Simulation summary

## tetragonal Ni₈Pt (100) surface (I4/mmm), thickness t = 11.2 Å
HSE06 hybrid DFT results
theoretical bandgap energy: 0.00 eV

## Sn₂Zn₂LaMg₂, (112̄0)-oriented slab, slab thickness of about 9 Å, indexed in the ordered cell, Mg atoms nearest the surface replaced with Li
HSE06 hybrid DFT results
theoretical bandgap energy: 0.00 eV

## rhombohedral GaNiPdBa (112̄0) surface (R3m), thickness t = 4.3 Å
DFT (PBEsol) results
theoretical bandgap energy: 0.00 eV

## ZrMoSi (Pnma), (001) surface, 4.1 Å film
HSE03 results
theoretical bandgap energy: 0.00 eV

## monoclinic Al₂InNAs₂ (Cm)
DFT-LDA results
theoretical bandgap energy: 0.00 eV

## monoclinic MoWLa₂C₃ (010) surface (Cm), thickness t = 3.4 Å
r2SCAN meta-GGA results
theoretical bandgap energy: 0.00 eV

## tetragonal Pd₂SrSb₂ (100) surface (P4/nmm), thickness t = 13.9 Å
HSE06 hybrid DFT results
theoretical bandgap energy: 0.00 eV
measured: bulk Pd2SrSb2 (CaBe2Ge2 type, P4/nmm): band gap 0 eV (a metal, no gap)

## tetragonal Zn₄PtY₅ (101) surface (P4/mmm), thickness t = 13.8 Å
HSEsol results
theoretical bandgap energy: 0.00 eV